DFT results

compound  symmetry  case  method  remark  electron effective mass [m_e]  measured
tetragonal PbTiO3  P4mm  at 5 GPa  DFT-PBEsol  doubtful  0.71  -
calcium carbodiimide (CaCN2)  #166  (0001) in-plane biaxial strain of +1.6%  DFT (r2SCAN)  -  0.60  -
In2GaN3  #71  -  vdW-DF-cx  -  0.09  -
potassium bromoplatinite (K2PtBr4)  #123  (001) in-plane biaxial strain of +2%, no out-of-plane cell relaxation  LAK  -  0.70  -
rock-salt magnesium monoxide  -  -  PBE+D4  -  0.35  -
CsAu  Pm-3m  +1.2% biaxial strain in the (110) plane  WC  doubtful  0.21  -
ordered Ga0.5Al0.5P  #115  -  DFT-PBE  doubtful  0.52  -
GaB2N2P  #119  (001) in-plane biaxial strain of +3.6%  DFT (LDA)  -  0.41  -
zinc-blende GaP  F-43m  at 4 GPa  MS2  -  0.32  GaP (zincblende, F-43m) at ambient pressure: electron mass 0.35 m_e
BaSb2O6  P-31m  on the lattice of SrSb2O6  DFT-PBEsol  -  0.42  -
rock-salt calcia  -  (001) in-plane biaxial strain of +1.2%  DFT-PBEsol  -  0.55  unstrained CaO (phase not stated): electron mass 0.5 m_e (700 K, Hall mobility)
w-aluminium nitride  -  under 3 GPa pressure  mBJ  -  0.34  -